Calculated properties

## amorphous HfO2 with 6.7 OH per nm², (cyclopentadienyl)tris(dimethylamido)hafnium adsorbed on a full inhibitor layer of isopropanol (bound by iPrOH + OH* → C3H7O* + H2O; 5.0 per nm²), 1.19 nm² cell
transition-state theory on optB88-vdW//r²SCAN+rVV10 results
remark: not checked against measurements; one patch of a glass that a learned potential made; with estimated vibrations
k_B T² d ln k_des/dT for molecular desorption at 250 °C: 0.92 eV
150 °C rate constant for desorption as the intact molecule, as log10(k/s⁻¹): 8.1
250 °C rate constant for desorption as the intact molecule, as log10(k/s⁻¹): 10.2
350 °C rate constant for desorption as the intact molecule, as log10(k/s⁻¹): 11.6

## t-Hf0.5Zr0.5O2 (101) slab in vacuum (P42/nmc, 5 cation layers), bare 2×1 slab, Hf and Zr on alternating cation planes, indices based on a 3.6 × 3.6 × 5.2 Å unit cell
r²SCAN+rVV10 results
remark: not checked against measurements; the k-mesh can miss a band edge
χ (bulk CBM, two-surface average): 2.82 eV